Calculated properties

PBE0-D3(BJ) predicts that gaseous ScCp2(OiPr) has a total dipole moment of 0.62 D, an E_HOMO of -6.13 eV, a computed E_gap (HOMO-LUMO) of 4.86 eV, a ZPE of 698.4 kJ/mol, an absolute entropy at 298 K (standard state) of 525 J/(mol K) and a harmonic vibrational frequency of the most intense IR band of 802 cm⁻¹.
PBE0-D3(BJ) predicts that gaseous MoHF3 has a total dipole moment of 0.58 D, an E_HOMO of -7.46 eV, a computed E_gap (HOMO-LUMO) of 4.96 eV, a ZPE of 33.2 kJ/mol, an absolute entropy at 298 K (standard state) of 321 J/(mol K) and a harmonic vibrational frequency of the most intense IR band of 712 cm⁻¹.
ωB97X-D3(BJ) gives gaseous Rh(C2H4)2(SiH3) a permanent dipole moment of 2.03 D.
PBE0-D3(BJ) predicts that gaseous Hf(MeCp)2Me(OMe) has a total dipole moment of 2.04 D, an E_HOMO of -6.29 eV, a computed E_gap (HOMO-LUMO) of 6.01 eV, a ZPE of 790.4 kJ/mol, an absolute entropy at 298 K (standard state) of 582 J/(mol K) and a harmonic vibrational frequency of the most intense IR band of 1224 cm⁻¹.
ωB97M-V without VV10//ωB97X-D3(BJ) predicts that gaseous InCl2(Me-amd) (name: dichloro(N,N'-dimethylacetamidinato)indium) has a total dipole moment of 6.57 D.
ωB97X-D3(BJ) gives gaseous IrO(MeCp) a permanent dipole moment of 5.65 D.
ωB97M-V without VV10//ωB97X-D3(BJ) gives gaseous Pt(CO)2(CNMe) (name: dicarbonyl(methyl isocyanide)platinum) a total dipole moment of 6.14 D.
scalar-relativistic r2SCAN predicts that the isolated neutral Ni–As diatomic system (positive sign corresponds to δ+ on As, lowest electronic state obtained) has an electric dipole moment at an internuclear distance of 2 Å of -2.46 D.
scalar-relativistic r2SCAN gives the isolated neutral Co–Pt diatomic system (positive sign corresponds to δ+ on Pt, lowest electronic state obtained) an electric dipole moment at an internuclear distance of 1.4 Å of 0.17 D, an electric dipole moment at an internuclear distance of 1.5 Å of -0.39 D, an electric dipole moment at an internuclear distance of 1.6 Å of -0.96 D, an electric dipole moment at an internuclear distance of 1.8 Å of -1.75 D and an electric dipole moment at an internuclear distance of 2 Å of -2.25 D.
scalar-relativistic r2SCAN predicts that the isolated neutral Na–Tc diatomic system (positive sign corresponds to δ+ on Tc, lowest electronic state obtained) has an electric dipole moment at an internuclear distance of 1.1 Å of -1.73 D, an electric dipole moment at an internuclear distance of 1.2 Å of -1.73 D, an electric dipole moment at an internuclear distance of 1.3 Å of -1.96 D, an electric dipole moment at an internuclear distance of 1.4 Å of -1.83 D, an electric dipole moment at an internuclear distance of 1.5 Å of -1.72 D and an electric dipole moment at an internuclear distance of 1.6 Å of -1.69 D.
scalar-relativistic r2SCAN gives the isolated neutral Ne–Ti diatomic system (positive sign corresponds to δ+ on Ti, lowest electronic state obtained) an electric dipole moment at an internuclear distance of 1.5 Å of -1.88 D, an electric dipole moment at an internuclear distance of 1.6 Å of -1.82 D, an electric dipole moment at an internuclear distance of 1.8 Å of -2.40 D, an electric dipole moment at an internuclear distance of 2 Å of -1.87 D, an electric dipole moment at an internuclear distance of 2.2 Å of -1.46 D and an electric dipole moment at an internuclear distance of 2.4 Å of -1.13 D.
scalar-relativistic r2SCAN gives an isolated pair of neutral Cd and Tl atoms (lowest electronic state found, positive if the Tl end is positive) an electric dipole moment at an internuclear distance of 2.6 Å of -0.05 D and an electric dipole moment at an internuclear distance of 2.8 Å of -0.05 D.
PBE0-D3(BJ) predicts that gaseous Sr(MeCp)2 has a total dipole moment of 1.90 D, an E_HOMO of -5.81 eV, a computed E_gap (HOMO-LUMO) of 4.86 eV, a ZPE of 579.4 kJ/mol, an absolute entropy at 298 K (standard state) of 494 J/(mol K) and a harmonic vibrational frequency of the most intense IR band of 760 cm⁻¹.
ωB97M-V without VV10//ωB97X-D3(BJ) predicts that gaseous GeOCl2 (name: dichlorooxogermanium) has a total dipole moment of 2.86 D.
scalar-relativistic r2SCAN predicts that an isolated pair of neutral Na and S atoms (lowest electronic state found, positive if the S end is positive) has an electric dipole moment at an internuclear distance of 0.4 Å of -0.42 D, an electric dipole moment at an internuclear distance of 0.45 Å of -0.90 D, an electric dipole moment at an internuclear distance of 0.5 Å of -1.18 D, an electric dipole moment at an internuclear distance of 0.6 Å of -1.76 D, an electric dipole moment at an internuclear distance of 0.7 Å of -2.20 D and an electric dipole moment at an internuclear distance of 0.8 Å of -2.35 D.
PBE0-D3(BJ) predicts that gaseous CoCl2 has a permanent electric dipole moment of 0.00 D, an E_HOMO of -8.91 eV, a computed ΔE_HOMO-LUMO of 5.10 eV, a zero-point energy of 6.2 kJ/mol and a standard molar entropy S°_m(298 K) of 286 J/(mol K).